{"formula": "Si3≡C• dangling bond near the SiO2/4H-SiC polar-face interfaces, model 3", "case": "0.8 Å into the 4H-SiC from interface 2, the C face, (000-1), of 4H-SiC against SiO2, total charge 0, reaction: C• + H2 → C-H + H", "xc": "RPBE", "remark": "one path at one site in one model; the same calculation in HSE06 missed its lab check", "activation energy of the forward reaction [eV]": 0.62, "activation energy of the reverse reaction [eV]": 0.40, "reaction energy [eV]": 0.22}
{"formula": "dangling bond on a Si atom back-bonded to three O atoms near the interface between nitrided SiO2 and Si(001)", "case": "5.8 Å into the amorphous SiO2 from interface 1, total charge 0, reaction: Si-H → bare Si + H on a nearby anion", "xc": "r2SCAN meta-GGA", "remark": "one path at one site in one model; the same calculation in HSE06 missed its lab check", "activation energy of the forward reaction [eV]": 3.63, "activation energy of the reverse reaction [eV]": 1.03, "reaction energy [eV]": 2.60}